Calculated properties

Formula & System & Method & Remark & log K for binding at 25 °C \\
\hline
the aqueous equilibrium [Pd(NO3)(H2O)3]⁺ + NO3⁻ ⇌ [Pd(NO3)2(H2O)2] + H2O & ligand, in any protonation state: nitrate & r2SCAN-D4/SMD//B3LYP-D4 with 12 explicit outer waters & the same calculation in ωB97M-V/SMD missed its lab check; the method's mean absolute error on like measurements is 2.9 log units & 3.4 \\